- bare Mo(110) surface, MoO2Cl2 adsorbed on a full inhibitor layer of N,N-dimethylaniline (bound by PhNMe2 → C8H10N* + ½ H2; 2.0 per nm²), 1.54 nm² periodic slab model: r²SCAN+rVV10 minimum O(molecule)–Mo(surface) distance 2.07 Å, minimum adsorbate–surface Mo–Mo distance 2.51 Å, height of the precursor Mo atom above the topmost heavy atom of the undisturbed layer -1.8 Å, net Bader charge of the adsorbed molecule -2.49 e